A Nb-for-Hf substitution adjacent to a Si-for-Hf substitution in baddeleyite-type hafnium oxide (charge -2, spin 1/2, about C1 symmetry, nucleus: Nb with 7 O at 2.09 to 2.30 Å, part of the defect and with the most spin) was studied in HSE06 (remark: transition-metal guests' couplings missed their lab check; may be spin-contaminated; much of the isotropic part may be the PAW potential's error; the PAW potential put a test molecule's isotropic part far off; the orbital term is left out, and may be large), where its isotropic ⁹³Nb hyperfine coupling a equals -521 MHz.
A N-for-O substitution adjacent to a Nb-for-Zr substitution in m-zirconia (charge -1, spin 1/2, on the O site with 4 Zr at a mean 2.21 Å, about C1 symmetry, nucleus: Nb with 6 O at 2.03 to 2.28 Å and 1 N at 2.04 Å, part of the defect and with the most spin) was studied in HSE06 (remark: transition-metal guests' couplings missed their lab check; much of the isotropic part may be the PAW potential's error; the PAW potential put a test molecule's isotropic part far off; the orbital term is left out, and may be large), where its isotropic ⁹³Nb hyperfine coupling a equals -260 MHz.